ωB97M-V/C-PCM//B3LYP-D4 run on the aqueous cleavage of the Ti-O bond of Ti(OH)F2-OTi(OH)3 (a cluster model of TiO2) by H2O2 (keeping its O-O bond), 3 further explicit waters, etchant at 1 mol/L, a path on which the metal first binds the new group (remark: this method missed its lab check; the change with temperature is unreliable; the metal has fewer neighbors than in many solids, so may react far more easily than its film; the metal may hold too few waters; ωB97M-V's barriers on metals are below measured ones; forms with a further bridge, which can be much lower, were left out) finished: log10 of the per-bond transition state theory rate in s⁻¹ at 80 °C in 1 M etchant = 6.7
ωB97M-V/C-PCM//B3LYP-D4 run on the aqueous cleavage of the Si-O bond of SiH(SiH3)2-OH (a cluster model of silicon) by water, 3 further explicit waters, in pure water, associative path (remark: this method missed its lab check; the change with temperature is unreliable) finished: log10 of the reaction rate per bond in 1/s from the Eyring equation for pure water at 80 °C = -3.4, log10 of the reaction rate per bond in 1/s from the Eyring equation for pure water at 160 °C = -2.1
ωB97M-V/C-PCM//B3LYP-D4 run on the aqueous cleavage of the Si-Cl bond of Si(SiH3)3-Cl (a cluster model of silicon after a halogen's etch) by acid hydrolysis with H3O⁺, 2 further explicit waters, etchant at 1 mol/L, associative path (remark: this method missed its lab check; the change with temperature is unreliable; rough, as its top isn't a saddle; probably too high, as the hydronium must stay beside the bond) finished: log10 of the per-bond transition state theory rate in s⁻¹ at 80 °C in 1 M etchant = -2.6, log10 of the per-bond transition state theory rate in s⁻¹ at 160 °C in 1 M etchant = -1.3
ωB97M-V/C-PCM//B3LYP-D4 run on the aqueous cleavage of the Ti-O bond of Ti(OH)3-OTi(OH)3 (a cluster model of TiO2) by HF, 3 further explicit waters, etchant at 1 mol/L, a path on which the metal first binds the new group (remark: this method missed its lab check; the change with temperature is unreliable; the metal has fewer neighbors than in many solids, so may react far more easily than its film; the metal may hold too few waters; ωB97M-V's barriers on metals are below measured ones; forms with a further bridge, which can be much lower, were left out) finished: log10 of the per-bond transition state theory rate in s⁻¹ at 80 °C in 1 M etchant = 4.7
ωB97M-V/C-PCM//B3LYP-D4 run on aqueous Si-O scission with F⁻ as the etching species (SiF3-OSi(OH)3 cluster for SiO2), no further explicit solvent waters, etchant at 1 M, associative pathway (remark: this method missed its lab check; the change with temperature is unreliable; rough, as its top isn't a saddle; with so few waters the barrier may be far off) finished: log10 of the per-bond transition state theory rate in s⁻¹ at 80 °C in 1 M etchant = -11.5
ωB97M-V/C-PCM//B3LYP-D4 run on the aqueous cleavage of the Si-N bond of Si(NH2)(OH)2-NH2 (a cluster model of silicon nitride) by HF2⁻ with NH4⁺, 3 further explicit waters, etchant at 1 mol/L, its parts already together, associative path (remark: this method missed its lab check; the change with temperature is unreliable; ωB97M-V's Si-N barriers are far below those from measured etch rates) finished: decadic logarithm of the Eyring–Polanyi rate per bond in s⁻¹ at 80 °C with the pre-formed etchant complex at 1 mol dm⁻³ = 6.8
ωB97M-V/C-PCM//B3LYP-D4 run on cleavage of the Y–O bond by H2O2 (O–O bond retained) in water for the YF2(H2O)-OY(OH)2(H2O) cluster model of Y2O3, 3 extra explicit H2O, [etchant] = 1 M, incoming ligand coordinates to the metal first (remark: this method missed its lab check; the metal has fewer neighbors than in many solids, so may react far more easily than its film; the metal may hold too few waters; ωB97M-V's barriers on metals are below measured ones; forms with a further bridge, which can be much lower, were left out) finished: log10 of the per-bond transition state theory rate in s⁻¹ at 25 °C in 1 M etchant = 2.6
ωB97M-V/C-PCM//B3LYP-D4 run on aqueous oxidation of the Si-Si bond of SiH2(NH2)-SiH3 (a cluster model of silicon-rich nitride) by HO2⁻, explicit solvation by 3 extra waters, 1 molar etchant, oxidation in more than one elementary step (remark: this method missed its lab check; the change with temperature is unreliable; probably overstates the barrier, as another protonated group would leave first) finished: log10 of the per-bond transition state theory rate in s⁻¹ at 80 °C in 1 M etchant = 5.9
PBE0-D3(BJ)/SMD//B3LYP-D4 run on aqueous oxidation of the Si-C bond of Si(OH)2F-CH3 (a cluster model of a low-k organosilicate) by peracetic acid, explicit solvation by 3 extra waters, 1 molar etchant, oxidation in more than one elementary step (remark: this method missed its lab check; the change with temperature is unreliable; B3LYP-D4 and ωB97M-V disagree, so the saddle may be misplaced) finished: log10 of the per-bond transition state theory rate in s⁻¹ at 80 °C in 1 M etchant = -7.4
PBE0-D3(BJ)/SMD//B3LYP-D4 run on the aqueous cleavage of the Si-Si bond of SiH(OH)2-SiH3 (a cluster model of silicon) by OH⁻ with N(CH3)4⁺, 3 further explicit waters, etchant at 1 mol/L, its parts already together, associative path (remark: this method missed its lab check; the change with temperature is unreliable; rough, as its top isn't a saddle) finished: decadic logarithm of the Eyring–Polanyi rate per bond in s⁻¹ at 80 °C with the pre-formed etchant complex at 1 mol dm⁻³ = 4.6
r2SCAN-D4/SMD//B3LYP-D4 run on aqueous cleavage of the Si-C bond of SiF3-CH=CH2 (a cluster model of a low-k film, as made or after a plasma) by HF, associative pathway, 3 additional explicit waters, etchant concentration 1 mol/L (remark: this method missed its lab check; the change with temperature is unreliable) finished: log10 of the per-bond transition state theory rate in s⁻¹ at 80 °C in 1 M etchant = -1.3
LC-ωPBE-D3(BJ)/SMD//B3LYP-D4 run on aqueous-phase rupture of the Ge–O linkage in Ge(OH)3-OSiH3, a cluster mimicking the oxide on SiGe, by the HF2⁻ anion, associative pathway, 4 additional explicit waters, etchant concentration 1 mol/L (remark: this method missed its lab check; the change with temperature is unreliable) finished: log10 of the per-bond transition state theory rate in s⁻¹ at 80 °C in 1 M etchant = 4.8